Computed values

Within r2SCAN molecular dynamics, the O PKA in MgO (space group Fm3̄m) (individual trajectory, 184-atom cell, T = 0 K, struck atom bound to 6 Mg atoms and given 74 eV of kinetic energy, directed about 3° from [211] and 33° from the direction of a bonding partner, Mg atom 1.8 Å forward along the recoil axis at a lateral offset of 1.1 Å) is found to have a number of surviving Mg vacancies of 0.00, a number of surviving O vacancies of 1, a total number of atoms left in interstitial, off-lattice or antisite positions of 2, a number of replacement atoms (excluding antisites) of 1 and a final PKA displacement of 5.1 Å.